{"formula": "Zn6Te5O", "sg": "I222", "xc": "HSE06", "theoretical lowest direct bandgap [eV]": 0.442}
{"formula": "AlGaO3", "sg": "C2/c", "case": "-0.8% biaxial strain in the (001) plane", "xc": "r2SCAN", "distance from gallium to the furthest atom in its first coordination sphere [Å]": 1.876, "out-of-plane strain normal to (001) [%]": 0.616}